ZnCdGe2P2As2 (C2, monoclinic) by CHGNet 0.3.0 (machine-learned potential) → average volume per atom 23.4 Å³ per atom